P42/ncm AuI(001) on F-43m AlSb(110), fit 2 / r²SCAN+rVV10 with HSE06 band edges / valence offset (film less substrate): -0.281 eV / conduction offset (film less substrate): 0.267 eV
cubic IrP3(110) on top of tetragonal InGaSb2(100) [zincblende (110)] / r²SCAN+rVV10 with HSE06 band edges / valence offset (film less substrate): 0.417 eV / conduction offset (film less substrate): 1.00 eV
trigonal SrMg2As2(0001) on top of monoclinic ScAl3N4(010) [wurtzite (11-20)] / r²SCAN+rVV10 with HSE06 band edges / valence offset (film less substrate): 1.84 eV / conduction offset (film less substrate): -1.34 eV
zircon-type ZrSiO4(100) on top of orthorhombic MgTe2O5(110) / r²SCAN+rVV10 with HSE06 band edges / valence offset (film less substrate): -2.05 eV / conduction offset (film less substrate): 1.17 eV
kesterite Cu2ZnSnS4(100) on top of cubic ZnS(100) / r²SCAN+rVV10 with HSE06 band edges / valence offset (film less substrate): 0.946 eV / conduction offset (film less substrate): -1.13 eV
P63/mmc GaSe(0001) on I-42d AgGaS2(110) / r²SCAN+rVV10 with HSE06 band edges / valence offset (film less substrate): 1.04 eV / conduction offset (film less substrate): 0.562 eV
cubic CeO2(111) on top of rhombohedral InSe(0001) / r²SCAN+rVV10 with HSE06 band edges / valence offset (film less substrate): -0.871 eV / conduction offset (film less substrate): 1.48 eV
X1-La2SiO5(100) on top of orthorhombic Ca3VN3(100) / r²SCAN+rVV10 with HSE06 band edges / valence offset (film less substrate): -3.91 eV / conduction offset (film less substrate): 0.421 eV